PBEsol run on alpha-GeTe (space group R3m) finished: a = 4.157 Å, cell length c = 10.41 Å, ρ_calc = 6.401 g/cm³, average distance from each atom to its closest neighbor = 2.835 Å [measured: a = 4.17, c = 10.71 Å (rhombohedral), density = 6.2 g/cm³]
PBE+D3(BJ) run on WMoTe4 (space group Cm), at 1 GPa finished: a = 13.70 Å, length of lattice vector b = 3.493 Å, cell length c = 6.051 Å, ρ_calc = 9.164 g/cm³, average distance from each atom to its closest neighbor = 2.713 Å, minimum first-shell distance around Te = 2.711 Å